When tetragonal NbAuAl₂ (P4/mmm, tetragonal) is calculated with revTPSS, the density of states within about 0.2 eV of the Fermi level is 0.367 states/eV per atom and the mean Fermi velocity is 4.887 10⁵ m/s.
We ran HSE06 on tetragonal Hf₂Ti₂O (P4/mmm, tetragonal) (+2% [110] uniaxial strain) and found that its density of states within about 0.2 eV of the Fermi level is 0.495 states/eV per atom, its energy relative to the unstrained cell is 4.570 meV/atom and its uniaxial stress, positive in tension is 4.691 GPa.
We ran SCAN+rVV10 on LaPtSi (I41md) and found that its density of states within about 0.2 eV of the Fermi level is 0.648 states/eV per atom.
We ran LDA on orthorhombic YCuC₂ (Amm2, orthorhombic) and found that its density of states within about 0.2 eV of the Fermi level is 0.214 states/eV per atom and its mean Fermi velocity is 5.477 10⁵ m/s.
We ran vdW-DF3-opt2 on tetragonal Mg₂TiSn (P4/mmm, tetragonal) and found that its density of states within about 0.2 eV of the Fermi level is 0.619 states/eV per atom and its mean Fermi velocity is 3.745 10⁵ m/s.
We ran optB86b-vdW on orthorhombic InLa₂ (Cmcm, orthorhombic) and found that its density of states within about 0.2 eV of the Fermi level is 1.040 states/eV per atom.
When SrLaCuIn (F-43m) (on the lattice of SrLaAuIn) is calculated with r²SCAN, the density of states within about 0.2 eV of the Fermi level is 0.720 states/eV per atom, the mean Fermi velocity is 4.198 10⁵ m/s, the Drude plasma energy (mean over directions) is 4.028 eV and the resistivity times mean free path, ρλ (mean over directions) is 15.77 10⁻¹⁶ Ω m².
When cubic NiGe (P2₁3, cubic) (using the RhGe cell parameters) is calculated with PBEsol (remark: doubtful: the average over energy may be far from the value at the Fermi level itself, and can even change the other way), the density of states within about 0.2 eV of the Fermi level is 0.504 states/eV per atom.
We ran OFR2 on tetragonal WPd₂In (P4/mmm, tetragonal) and found that its density of states within about 0.2 eV of the Fermi level is 0.620 states/eV per atom.
When Y2Sc2Sn2N (I4/mmm) is calculated with r²SCAN, the density of states within about 0.2 eV of the Fermi level is 0.894 states/eV per atom.
When orthorhombic Mo₂WTiSi₄ (Pmm2, orthorhombic) is calculated with r²SCAN+SOC, the density of states within about 0.2 eV of the Fermi level is 0.437 states/eV per atom.
We ran LDA on tetragonal MgY₂Sc (P4/mmm, tetragonal) and found that its density of states within about 0.2 eV of the Fermi level is 1.665 states/eV per atom and its mean Fermi velocity is 1.700 10⁵ m/s.